First-principles data

With HISS, we obtain for TaPtAl (F-43m) a calculated bandgap of 1.55 eV.
Calculations on Ba2YO3F (P4/nmm) with HSE06 yield a calculated bandgap of 4.94 eV.
Calculations on GeSi2 (I-4m2) (-2.4% uniaxial strain along [001]) with GLLB-SC yield a calculated bandgap of 0.47 eV.
Calculations on Al4S4TeSe (Cm) with r2SCAN+D3(BJ) yield a calculated bandgap of 1.27 eV.